Simulation summary

* gas-phase dissociative electron attachment e⁻ + TiF3(NMe2) → TiF2(NMe2)⁻ + F: B2GP-PLYP-D3(BJ)//ωB97X-D3(BJ) (remark: not checked against measurements; a ground state's spin is unsure) thermochemical threshold energy at 0 K 5.46 eV
* gas-phase dissociative ionization e⁻ + GaH2Et → GaHEt⁺ + H + 2 e⁻: CCSD(T)//ωB97X-D3(BJ) (remark: not checked against measurements) thermochemical threshold energy at 0 K 9.78 eV
* gas-phase ion-pair formation e⁻ + SeCl(NEtMe) → SeCl⁻ + NEtMe⁺ (rearranged) + e⁻: PBE0-D3(BJ)//ωB97X-D3(BJ) (remark: not checked against measurements) thermochemical threshold energy at 0 K 5.20 eV
* gas-phase dipolar dissociation e⁻ + Se(NH₂) → Se⁺ + NH₂⁻ + e⁻: ωB97M-V//ωB97X-D3(BJ) (remark: not checked against measurements) thermochemical threshold energy at 0 K 11.79 eV